DFT results

We ran WC on the (0001) surface of NiCu2 [No. 164] (film thickness 6.1 Å) (remark: doubtful: it includes the strain energy of another functional's geometry) and found that its surface energy σ is 1.72 J/m2.

We ran HISS on a neutral V_Ge center (site 2 of 5) in Ge5Si5C2 [No. 1] (48-site supercell) and found that its density of states N(E) averaged over approximately EF ± 0.4 eV is 0.116 states/eV per atom.

When a Pd_Ag center in Ca3Ag2Al7 [No. 166] (sublattice concentration 1/8) is calculated with HSE, the density of states N(E) averaged over approximately EF ± 0.4 eV is 0.330 states/eV per atom.

When a neutral I_i center in KGeO6I [No. 149] (54-site supercell) is calculated with r²SCAN, the maximum atomic displacement in the host lattice is 0.677 angstrom.

When a neutral V_Cu center (next to 10 Au and 2 Cu) in Au5Cu3 [No. 65] (32-site supercell, μ_Au at the Au-rich limit) is calculated with GGA-PBEsol, the energy of formation is 0.46 eV.

When the (010) surface of M-fergusonite lutetium niobate (film thickness 10.8 Å) is calculated with HSE, the ⟨dNN⟩ is 1.914 angstrom, the film thickness measured between the outermost atomic centers is 10.06 angstrom and the shortest interatomic distance d_min is 1.829 angstrom.

We ran MS-PBEl on the (010) surface of Fe5Zn [Cmmm] (17.8 Å film) (remark: doubtful: it includes the strain energy of another functional's geometry) and found that its surface energy σ is 2.70 J/m2.

When the (010) surface of Sc5MoN6 [No. 12] (film thickness 9.3 Å) is calculated with r2SCAN+SOC, the work function φ is 2.47 eV.

When LaY5Al4 [No. 123] is calculated with GGA-PBEsol, the min. optical phonon freq. at Γ (imag. as negative) is 56.33 1/cm.

We ran HSE on Sr4SbAsBr2 [P21/m] and found that its volume per atom is 35.5 Å3/atom.

When the (10-10) surface of CoAl5 [No. 164] (film thickness 12.1 Å) is calculated with optB88-vdW (remark: doubtful: it includes the strain energy of another functional's geometry), the surface energy σ is 1.18 J/m2.

We ran r2SCAN+rVV10 on Ti4FeZn [No. 123] and found that its density of states N(E) averaged over approximately EF ± 0.4 eV is 0.725 states/eV per atom.

When the (001) surface of PtSbAs [No. 14] (film thickness 9.4 Å) is calculated with GGA-PBEsol, the work function φ is 4.87 eV.

When Y2Ru3Co [R-3m] is calculated with r²SCAN, the lattice constant a is 5.273 angstrom and the c-axis length is 12.83 angstrom.

We ran HSE03 on the (110) surface of CoNi2Sn4 [No. 12] (film thickness 11.3 Å) and found that its theoretical band gap is 0.00 eV.

When IrPtSi [No. 216] is calculated with r²SCAN, the density of states N(E) averaged over approximately EF ± 0.4 eV is 0.276 states/eV per atom.

We ran HSE on a Co_Ni center (site 1 of 3) in Ca2Ni3P4 [No. 115] (sublattice concentration 1/12) and found that its density of states N(E) averaged over approximately EF ± 0.4 eV is 0.344 states/eV per atom.

When RbMgSb [No. 129] is calculated with r²SCAN, the E_f is -0.74 eV per atom.

When the (11-20) surface of CoNiCu2 [P-6m2] (6.2 Å film) is calculated with GGA-PBEsol, the work function φ is 4.62 eV.

We ran r²SCAN on a neutral V_Au center (12-fold site) in Mg8Au3Bi2 [No. 65] (26-atom supercell, referenced to the pure elements) and found that its energy of formation is 1.03 eV.

We ran PBEsol+DMFT on vanadium substituting for Pb (site 2 of 2) in PtNiPb2O6 [No. 146] (sublattice concentration 1/6) (remark: not the ground state) and found that its largest long-lived d-shell local moment in the paramagnetic state is 1.875 μB and its maximum short-time (τ = 0) d-shell moment is 1.917 μB.

When Co3Cu4Al [No. 156] is calculated with OFR2 (remark: doubtful: it includes the strain energy of another functional's geometry), the E_f is 0.07 eV per atom.

We ran GGA-PBEsol on the (100) surface of Pd5Zn2Al [No. 139] (film thickness 10.0 Å) and found that its density of states N(E) averaged over approximately EF ± 0.2 eV is 0.366 states/eV per atom.

We ran HSE12s on a neutral Co_Ni center (site 1 of 4) in Co3Ni4Al7 [No. 6] (28-site supercell) and found that its spin polarization P close to the Fermi level is -1.56 %, its total magnetization of the cell is 10.34 μB and its maximum site-projected spin moment is 1.590 μB.

We ran PET-OMat-S (machine-learned potential) on Nb3Ir4Zn [P4/mmm] and found that its K0 is 226 GPa.

When a (100)-oriented film of In8Al (thickness of about 10 Å, with substitution of the outermost In by Cd) is calculated with optB88-vdW (remark: doubtful), the work function φ is 3.82 eV.

We ran evGW0@r2SCAN on Au2Rh2Ge2Se7S [No. 8] and found that its theoretical band gap is 0.69 eV.

When the (110) surface of MgFe4Rh5 [No. 123] (film thickness 6.3 Å) is calculated with DFT-LDA, the work function φ is 4.79 eV.

We ran HSE on a neutral V_Se center (site 4 of 7) in Cs3SnPSe7 [No. 2] (24-site supercell) and found that its theoretical max. energy gap near EF is 2.190 eV and its theoretical gap between the highest occupied and lowest unoccupied levels is 2.190 eV. Experiment gives undoped Cs3SnPSe7 (triclinic, P-1) a band gap of 2.09 eV.

When the (110) surface of Ti4MnRh3 [No. 123] (film thickness 4.2 Å) is calculated with GGA-PBEsol, the surface energy σ is 2.24 J/m2.

We ran HSE12 on the (001) surface of MnAl2Ge [Cmcm] (7.9 Å film) and found that its theoretical band gap is 0.00 eV.

When the (010) surface of Rb2Li2PbO4 [C2/m] (6.9 Å film) is calculated with DFT-LDA (remark: doubtful: it includes the strain energy of another functional's geometry), the surface energy σ is 1.09 J/m2.